With PBE0-D3(BJ)/SMD//B3LYP-D4, we obtain for the aqueous cleavage of the Si-N bond of SiH2(NH2)-NHSiH3 (a cluster model of hydrogen-rich nitride or polysilazane) by F⁻ (3 additional explicit water molecules, 1 M etchant, associative mechanism) (remark: this method missed its lab check; ωB97M-V's Si-N barriers are far below those from measured etch rates) a Gibbs free energy of activation ΔG‡ at 25 °C for the greatest climb from the reactants or any previously reached minimum of 71.6 kJ mol⁻¹ and a log10(k_Eyring/s⁻¹) per bond at 25 °C with 1 mol/L etchant of 0.2.

Calculations on a Ga atom (bonded to 4 O; 3.56 Å from the defect) at interstitial H (charge -1; as H on metal; nearest metals Zn at 1.7 Å, In at 1.9 Å, Zn at 2.5 Å, In at 2.9 Å and Zn at 3.2 Å) in amorphous oxide with a metal composition of In:Ga:Zn = 1:1:4 with LAK on r2SCAN geometries (remark: such values missed their lab check; a learned potential made the glass; usually not the lowest form at this charge) yield a ⁷¹Ga quadrupole coupling constant (C_Q) of 11.8 MHz.

With r2SCAN+rVV10, we obtain for Pd(111) with adsorbed NH₂ and no other surface species or termination layer (coverage 0.95 × 10¹⁴ cm⁻², molecular state) a length of the shortest adsorbate-to-surface N-Pd bond of 2.04 angstrom and a largest N-H bond length change upon adsorption of -0.010 angstrom.

With ωB97M-V//PBE0-D3(BJ), we obtain for the gas-phase reaction Si(OH)(OtBu)3 + H2O → Si(OH)2(OtBu)2 + tBuOH (remark: not checked against measurements) a ΔH(298 K) of reaction of 8.1 kJ mol⁻¹, a ΔG (298 K, 1 bar) of -2 kJ mol⁻¹, a ΔG (500 K, 1 bar) of -12 kJ mol⁻¹ and a ΔG (700 K, 1 bar) of -22 kJ mol⁻¹.

Calculations on CO adsorbed on diamond(100)-(2×1), with one H on each dimer atom (coverage 0.99 per nm², intact) with RPBE-D3//r2SCAN+rVV10 (remark: not checked against measurements) yield an E_ads (negative for stable adsorption) of -0.12 eV.

Calculations on SiHCl₂* → SiCl₂* + H* on Cu(111) with harmonic transition-state theory on r2SCAN+rVV10//rev-vdW-DF2 (remark: the same calculation in rev-vdW-DF2 missed its lab check on barriers) yield a log10 k_f(200 °C) in s⁻¹ of 11.4, a log10 k_f(300 °C) in s⁻¹ of 11.8, a log10 k_f(400 °C) in s⁻¹ of 12.1 and a log10(k_rev/s⁻¹) at 300 °C, per site at unit coverages of 10.9.

With HSE06 (relaxed in HSE06), we obtain for amorphous indium gallium zinc oxide (In:Ga:Zn = 5:1:3 in atomic ratio) with interstitial fluorine (at a site where it rests at charge -1 as a fluoride ion, with F bonded to Ga at 2.01 Å, In at 2.24 Å, Zn at 2.44 Å, Fermi level at the conduction band minimum, against ½F2) (remark: a learned potential made the glass; not checked against measurements; one site in one model) an E_form, charge state -1 of -3.10 eV.

Calculations on the surface reaction H₂O* + Cl* ⟶ HCl* + OH* on the Mo(110) slab with harmonic transition-state theory on rev-vdW-DF2 (remark: this method missed its lab check on barriers; the saddle is mainly another motion than the bond's breaking) yield a log10 of the forward rate constant in site⁻¹ s⁻¹ at 200 °C and unit coverages of -0.6, a log10 of the forward rate constant in site⁻¹ s⁻¹ at 300 °C and unit coverages of 1.6, a log10 of the forward rate constant in site⁻¹ s⁻¹ at 400 °C and unit coverages of 3.3 and a log10(k_rev/s⁻¹) at 300 °C, per site at unit coverages of 9.6.

With r2SCAN+rVV10, we obtain for wurtzite GaN doped with 8.33% La on the cation sites ((0001) layer, +3% biaxial strain, one quasi-random Ga₄₄La₄N₄₈ structure, lowest polarization-inversion path found with no constraint on the path, 48 formula units) a volume per cation site (TS) of 25.31 Å^3, an axial ratio c/a of the saddle-point configuration of 1.561 and a calculated band-gap energy (at the transition state) of 1.67 eV.

Calculations on off-center H on Al's site in IrAl in Pm-3m with r2SCAN meta-GGA yield a ΔV_rel, 216-site supercell of -5.3 Å^3, a minimum interatomic distance between the defect atom and Ir of 1.75 angstrom, a H defect-atom offset from the site center, Δr of 1.19 angstrom and a QTAIM charge of the H defect atom of -0.09 e.

With GGA-PBEsol, we obtain for Al on Hf's site in monoclinic HfO2 in P21/c (charge +1) (remark: rough, as a distortion around the defect is nearly unstable) a minimum principal value of the onsite force-constant tensor Φ_ii of the aluminum atom of 11.3 eV/Å², a middle eigenvalue of the on-site force-constant matrix of Al of 19.8 eV/Å² and a largest eigenvalue of the on-site force-constant matrix of Al of 23.5 eV/Å².

With transition-state theory on rev-vdW-DF2//r2SCAN+rVV10, we obtain for the reaction [C4H11O3P]* + Ru(dmbd)(CO)3 → [C4H11O3P]Ru(dmbd)(CO)2* + CO (Ru(dmbd)(CO)3 = tricarbonyl(2,3-dimethylbutadiene)ruthenium) at a full inhibitor layer of butylphosphonic acid (bound by BuPO3H2 → PC4H10O3* + ½ H2; 5.7 per nm²) on bare Ru(0001) slab (surface cell area 1.57 nm², p = 10 Pa) (remark: not checked against measurements; from a constrained structure, not a true saddle; the final products' energy is unknown; the reference layer relaxed to a lower form; with estimated vibrations) a lg(r_net / s⁻¹) per site, competing pathways excluded, T = 150 °C of -83.0, a lg(r_net / s⁻¹) per site, competing pathways excluded, T = 250 °C of -67.7 and a lg(r_net / s⁻¹) per site, competing pathways excluded, T = 350 °C of -57.3.

Calculations on an isolated B⁰–Na⁰ atom pair (lowest-energy electronic solution found, vs. two non-interacting atoms) with scalar-relativistic LDA (remark: not checked against measurements) yield an interatomic potential at 0.05 Å of 11363.3 eV, an interatomic potential at 0.07 Å of 7276.4 eV, an interatomic potential at 0.1 Å of 4356.4 eV, an interatomic potential at 0.125 Å of 3065.4 eV, an interatomic potential at 0.15 Å of 2253.3 eV and an interatomic potential at 0.2 Å of 1339.9 eV.

Calculations on a Ga atom (bonded to 3 N at 1.87 to 1.89 Å; 2.3 Å from the defect's centre; 1.0 Å into the GaN from the interface at the Ga face (0001) of GaN) at an O vacancy (charge +2; 1.2 Å into the amorphous SiO2 from the interface at the Ga face (0001) of GaN) in a stack of SiO₂/GaN (polar faces) with r2SCAN ΔSCF on HSE06 geometries (remark: atoms' shifts narrowly missed their lab check; one small model of the interface; atoms move off their sites) yield a Ga 2p binding energy shift with respect to the same atom without the defect of 1.65 eV.

Calculations on the ligand transfer F* + HBr → Br* + HF, which hands Br to the added Al atom (originally bonded to 5 F) on α-AlF₃(011̄2) with one extra AlF₃ formula unit (1.92 nm² surface cell) with RPBE//r2SCAN+rVV10 (remark: not checked against measurements) yield an adsorption energy before reaction (negative if bound) of -0.25 eV, a reaction energy from the separated reactants to the separated products of 0.34 eV, an energy of the adsorbed product state with respect to the separated reactants of 0.31 eV and a desorption energy of the product molecule of 0.02 eV.

Calculations on a surface Cl atom (bonded to In of the adsorbate; 2.9 Å above the adsorbate-free surface's top heavy atom) beside reacted InMe3 (split into C2H6ClIn (with Cl from the slab, with no bond to the surface) and CH3 (on Si)) on Si(111) surface with each outermost Si atom capped by one Cl atom (surface coverage 0.87 nm⁻²) with HSE06 ΔSCF on r2SCAN+rVV10 geometries (remark: its lab check passed, but had no case like this; other products may be lower) yield a Cl 2p3/2 BE (vs. E_vac of the adsorbate-free surface, one-point calibration to experiment) of 203.07 eV.